Computed values

According to HSE06 on r²SCAN geometries, an O atom (bonded to 1 Ga and 3 Zn; 3.13 Å from the defect) at an O vacancy (charge +2; the missing O was bonded to 2 In and 2 Zn; nearest metals In at 2.2 Å, In at 2.4 Å, Zn at 2.7 Å, Zn at 2.9 Å and Zn at 3.1 Å) in amorphous InGaZnO4 (cooled at 270 K/ps) (remark: such values missed their lab check; a learned potential made the glass) has a quadrupole coupling C_Q of ¹⁷O of 1.87 MHz.